Computed values

- monoclinic HfTaNb2O8 (C2/m): MS-PBEl (remark: doubtful: it includes the strain energy of another functional's geometry) E_form -2.65 eV/atom
- CaZn2O3 (Immm): HSE06 calculated electronic band gap 2.95 eV
- C6HI2N3O6 (C2): rVV10 bulk modulus 18 GPa
- orthorhombic Cs4Ca2Cl4IBr3 (Amm2), +1% uniaxial strain along [010]: HSE06 calculated direct gap Eg,dir 5.442 eV, energy relative to the unstrained structure 0.278 meV atom⁻¹, uniaxial stress (+ tensile, − compressive) 0.259 GPa
- tetragonal Fe3GaIn2 (P4/mmm): LDA (remark: doubtful: it relaxed to a cell whose proportions differ from the given one's by over 8%) elastic constant C13 127.1 GPa, elastic constant C33 151.8 GPa, elastic constant C44 99.87 GPa, highest spin magnetic moment among all atomic sites 1.806 μB, magnetocrystalline anisotropy K per atom (K > 0 for an easy axis) -0.138 meV atom⁻¹, K_MCA (> 0 for an easy axis) -1.638 MJ/m³
- CuMg2GaTe4 (I-42m): PBEsol (remark: doubtful) me* 0.11 m_0
- monoclinic NiMn2S4 (C2/m): HSE06 (remark: not the ground state) magnetic moment 1.01 Bohr magnetons per atom
- rhombohedral Cd4La3LuPd8 (R-3m): PBEsol ρ 9.555 g/cm^3, average nearest-neighbor distance 2.790 Å, a 9.230 Å, unit-cell edge length c 13.37 Å, average of the 8 shortest interatomic distances from the Lu site 2.958 Å